## Sc4Ge3 [I-43d], Si substituting for Ge, 1 in 12
r2SCAN results
a-axis lattice constant: 8.251 Å
⟨d⟩ from the doped site to its 8 NNs: 2.851 Å
relative variation of the volume per atom: -0.188 %

## GaLa2Pt3Si4 [P-4m2]
r2SCAN results
a-axis lattice constant: 4.281 Å
lattice parameter c: 10.03 Å